harmonic transition-state theory on optB88-vdW//rev-vdW-DF2 gives the step in which adsorbed CCHCHCHCHCC and adsorbed O react to give adsorbed CCHCHCCHCC and adsorbed OH on Mo(110) (remark: the same calculation in rev-vdW-DF2 missed its lab check on barriers) a log10 of the forward rate constant in s⁻¹ at 200 °C, per site at unit coverages of -3.4, a log10 of the forward rate constant in s⁻¹ at 300 °C, per site at unit coverages of -0.5, a log10 of the forward rate constant in s⁻¹ at 400 °C, per site at unit coverages of 1.6 and a base-10 logarithm of the per-site reverse rate constant in s⁻¹ at 300 °C and unit coverages of 6.6.
harmonic transition-state theory on rev-vdW-DF2 predicts that the step in which adsorbed CHCHCHCHCH and adsorbed O react to give adsorbed CHCHCHCHC and adsorbed OH on Rh(111) (remark: this method missed its lab check on barriers) has a log10 of the forward rate constant in s⁻¹ at 200 °C, per site at unit coverages of 0.9, a log10 of the forward rate constant in s⁻¹ at 300 °C, per site at unit coverages of 3.1, a log10 of the forward rate constant in s⁻¹ at 400 °C, per site at unit coverages of 4.6 and a base-10 logarithm of the per-site reverse rate constant in s⁻¹ at 300 °C and unit coverages of 3.1.
harmonic transition-state theory on r2SCAN+rVV10//rev-vdW-DF2 gives the reaction ScCp3* → ScCp2* + (Cp)* on Al/Sc-terminated Al3Sc(111) (remark: the same calculation in rev-vdW-DF2 missed its lab check on barriers; no saddle, as the path falls straight to the products) a lg(k_fwd/s⁻¹) at 200 °C of 11.3, a lg(k_fwd/s⁻¹) at 300 °C of 11.4, a lg(k_fwd/s⁻¹) at 400 °C of 11.5, a base-10 logarithm of the per-site reverse rate constant in s⁻¹ at 300 °C and unit coverages of 3.8 and a log10 of the reactive sticking coefficient at 300 °C of 0.0.
harmonic transition-state theory on rev-vdW-DF2 gives the reaction COOH* → CO* + OH* on Co/Si-terminated CoSi2(110) (remark: this method missed its lab check on barriers; the saddle is mainly another motion than the bond's breaking) a lg(k_fwd/s⁻¹) at 200 °C of 4.8, a lg(k_fwd/s⁻¹) at 300 °C of 6.4, a lg(k_fwd/s⁻¹) at 400 °C of 7.5 and a base-10 logarithm of the per-site reverse rate constant in s⁻¹ at 300 °C and unit coverages of -5.1.
harmonic transition-state theory on RPBE//rev-vdW-DF2 gives the dissociation step cyclo[C(CH2CH3)(SiH3)CHCHCHCH]_ads → CpEt_ads + SiH3_ads on the NiSi(111) slab with Ni and Si in its terminating layer (remark: a much lower path may exist; only an estimate, as no saddle converged) a lg(k_fwd/s⁻¹) at 200 °C of 7.0, a lg(k_fwd/s⁻¹) at 300 °C of 8.5, a lg(k_fwd/s⁻¹) at 400 °C of 9.6, a base-10 logarithm of the per-site reverse rate constant in s⁻¹ at 300 °C and unit coverages of -4.1 and a log10 of the reactive sticking coefficient at 300 °C of -10.2.
harmonic transition-state theory on optB88-vdW//rev-vdW-DF2 predicts that the reaction Co(Me-amd)* → Co(CH3NC(CH3)NCH2)* + H* on Co/Si-terminated CoSi(100) (Me-amd: N,N'-dimethylacetamidinate) (remark: the same calculation in rev-vdW-DF2 missed its lab check on barriers; the barrier may be too low, as DFT didn't follow the whole path) has a lg(k_fwd/s⁻¹) at 200 °C of 8.8, a lg(k_fwd/s⁻¹) at 300 °C of 9.7 and a lg(k_fwd/s⁻¹) at 400 °C of 10.3.
harmonic transition-state theory on r2SCAN+rVV10//rev-vdW-DF2 gives splitting of chemisorbed CH3OH into adsorbed CH3O and a hydrogen adatom on Al-terminated Al3Ta(110) (remark: the same calculation in rev-vdW-DF2 missed its lab check on barriers) a lg(k_fwd/s⁻¹) at 200 °C of 8.8, a lg(k_fwd/s⁻¹) at 300 °C of 9.5, a lg(k_fwd/s⁻¹) at 400 °C of 10.0, a base-10 logarithm of the per-site reverse rate constant in s⁻¹ at 300 °C and unit coverages of 1.8 and a log10 of the reactive sticking coefficient at 300 °C of -0.2.
harmonic transition-state theory on optB88-vdW//rev-vdW-DF2 gives the reaction NH3* → NH2* + H* on N-terminated ε-TaN(10-11) (remark: the same calculation in rev-vdW-DF2 missed its lab check on barriers) a lg(k_fwd/s⁻¹) at 200 °C of 4.7, a lg(k_fwd/s⁻¹) at 300 °C of 6.0, a lg(k_fwd/s⁻¹) at 400 °C of 6.9, a base-10 logarithm of the per-site reverse rate constant in s⁻¹ at 300 °C and unit coverages of -5.1 and a log10 of the reactive sticking coefficient at 300 °C of 0.0.
harmonic transition-state theory on rev-vdW-DF2 gives the reaction Cu(dmap)2* → Cu(CH3N(CH3)CH2C(CH3)O)(dmap)* + H* on Al-terminated θ-CuAl2(001) (dmap: 1-dimethylamino-2-propoxide) (remark: this method missed its lab check on barriers; the barrier may be too low, as DFT didn't follow the whole path) a lg(k_fwd/s⁻¹) at 200 °C of 2.2, a lg(k_fwd/s⁻¹) at 300 °C of 4.2, a lg(k_fwd/s⁻¹) at 400 °C of 5.6 and a log10 of the reactive sticking coefficient at 300 °C of 0.0.
harmonic transition-state theory on rev-vdW-DF2 gives the reaction MoO2Cl2* + Si* → MoO2Cl* + SiCl* on Mo/Si-terminated tetragonal MoSi2(110) (remark: this method missed its lab check on barriers) a log10 of the forward rate constant in s⁻¹ at 200 °C, per site at unit coverages of 4.2, a log10 of the forward rate constant in s⁻¹ at 300 °C, per site at unit coverages of 5.8, a log10 of the forward rate constant in s⁻¹ at 400 °C, per site at unit coverages of 7.0 and a base-10 logarithm of the per-site reverse rate constant in s⁻¹ at 300 °C and unit coverages of 8.6.
harmonic transition-state theory on optB88-vdW//rev-vdW-DF2 gives *SiH2Cl → *SiHCl + *H over Ni(111) (remark: the same calculation in rev-vdW-DF2 missed its lab check on barriers) a lg(k_fwd/s⁻¹) at 200 °C of 11.9, a lg(k_fwd/s⁻¹) at 300 °C of 12.1, a lg(k_fwd/s⁻¹) at 400 °C of 12.3 and a base-10 logarithm of the per-site reverse rate constant in s⁻¹ at 300 °C and unit coverages of 10.8.
harmonic transition-state theory on optB88-vdW//rev-vdW-DF2 gives the reaction between adsorbed cyclo[C(C(CH)(CH3))CHCHC(CH3)CHCH] and adsorbed O that yields adsorbed cyclo[C(C(C)(CH3))CHCHC(CH3)CHCH] and OH on Ru(0001) (remark: the same calculation in rev-vdW-DF2 missed its lab check on barriers) a log10 of the forward rate constant in s⁻¹ at 200 °C, per site at unit coverages of -1.9, a log10 of the forward rate constant in s⁻¹ at 300 °C, per site at unit coverages of 0.8, a log10 of the forward rate constant in s⁻¹ at 400 °C, per site at unit coverages of 2.7 and a base-10 logarithm of the per-site reverse rate constant in s⁻¹ at 300 °C and unit coverages of 4.7.
harmonic transition-state theory on rev-vdW-DF2 gives the reaction RhCp(CO)2* + H* → Rh(CO)2* + CpH* on Si-terminated MnP-type RhSi(011) (axes b < a < c) (remark: this method missed its lab check on barriers; the path may rise further; a lower path, on which other bonds change too, may exist; only an estimate, as no saddle converged) a log10 of the forward rate constant in s⁻¹ at 200 °C, per site at unit coverages of 2.3, a log10 of the forward rate constant in s⁻¹ at 300 °C, per site at unit coverages of 4.1, a log10 of the forward rate constant in s⁻¹ at 400 °C, per site at unit coverages of 5.3 and a base-10 logarithm of the per-site reverse rate constant in s⁻¹ at 300 °C and unit coverages of -7.4.
harmonic transition-state theory on optB88-vdW//rev-vdW-DF2 predicts that the dissociation of adsorbed CH3NCH into adsorbed CH2NCH and H on the Al/Ir-terminated IrAl(110) surface (remark: the same calculation in rev-vdW-DF2 missed its lab check on barriers) has a lg(k_fwd/s⁻¹) at 200 °C of 2.5, a lg(k_fwd/s⁻¹) at 300 °C of 4.2, a lg(k_fwd/s⁻¹) at 400 °C of 5.4 and a base-10 logarithm of the per-site reverse rate constant in s⁻¹ at 300 °C and unit coverages of 6.2.
harmonic transition-state theory on rev-vdW-DF2 predicts that the step in which adsorbed IrCl(CO)3 and adsorbed Si react to give adsorbed Ir(CO)3 and adsorbed SiCl on Ir(111) (remark: this method missed its lab check on barriers) has a log10 of the forward rate constant in s⁻¹ at 200 °C, per site at unit coverages of 9.2, a log10 of the forward rate constant in s⁻¹ at 300 °C, per site at unit coverages of 9.8, a log10 of the forward rate constant in s⁻¹ at 400 °C, per site at unit coverages of 10.3 and a base-10 logarithm of the per-site reverse rate constant in s⁻¹ at 300 °C and unit coverages of 3.1.
harmonic transition-state theory on r2SCAN+rVV10//rev-vdW-DF2 predicts that SiI2OCH3* dissociation to CH3O* + SiI2* on TaSi2(10-12)-Si (remark: the same calculation in rev-vdW-DF2 missed its lab check on barriers) has a lg(k_fwd/s⁻¹) at 200 °C of 9.9, a lg(k_fwd/s⁻¹) at 300 °C of 10.4, a lg(k_fwd/s⁻¹) at 400 °C of 10.7 and a base-10 logarithm of the per-site reverse rate constant in s⁻¹ at 300 °C and unit coverages of 10.0.